{"compound": "Rh3O4F(010)", "space_group": "Cm", "method": "DFT (r2SCAN)", "work function φ [eV]": 5.3}
{"compound": "Nb2SeO7", "space_group": "P3", "method": "the learned potential PET-MAD, at its own relaxed structure and not DFT's", "equilibrium volume predicted by a machine-learned interatomic potential [Å3/atom]": 17.25, "MLIP formation energy (MLIP-relaxed structures) [eV per atom]": -2.132, "energy relative to competing phases from a machine-learning potential at its own optimized geometries [meV atom⁻¹]": 104}
{"compound": "LiAgFeNbO5", "space_group": "C2", "method": "LDA+U, by the generalised Bloch theorem", "spin-spiral stabilisation energy relative to the most stable collinear order (generalised Bloch theorem) [meV per magnetic atom]": 13.4, "spin-spiral period from the generalized Bloch theorem [Å]": 14}
{"compound": "MgCr3Te6", "space_group": "P-31m", "method": "DFT (r2SCAN)", "calculated density [g/cc]": 6.16, "energy above the convex hull of competing phases [meV atom⁻¹]": 104, "cohesive energy per atom [eV per atom]": 3.03, "electronic DOS g(EF) [per eV per atom]": 0.40}
{"compound": "KBaAlO3", "space_group": "Cc", "method": "DFT (r2SCAN)", "calculated density [g/cc]": 4.48, "cohesive energy per atom [eV per atom]": 5.16}
{"compound": "CaFeC2", "space_group": "Cc", "method": "DFT (r2SCAN)", "formation energy from the elements [eV per atom]": 0.0}
{"compound": "FeGe", "space_group": "I-4m2", "method": "DFT (r2SCAN)", "formation energy from the elements [eV per atom]": 0.3}
{"compound": "BaW2O7", "space_group": "I4/mmm", "method": "DFT (r2SCAN)", "magnetic moment [μ_B/atom]": 0.0}
{"compound": "BaSn2As2", "space_group": "P42mc", "method": "r²SCAN+rVV10", "magnetic moment [μ_B/atom]": 0.0}
{"compound": "Ba2HfO4", "space_group": "I4/mmm", "method": "DFT (r2SCAN)", "magnetic moment [μ_B/atom]": 0.0}
{"compound": "La2BiS5", "space_group": "P21/c", "method": "r²SCAN+rVV10", "formation energy from the elements [eV per atom]": -1.7}
{"compound": "MgRu2O5", "space_group": "P21/c", "method": "DFT (r2SCAN)", "formation energy from the elements [eV per atom]": -1.6}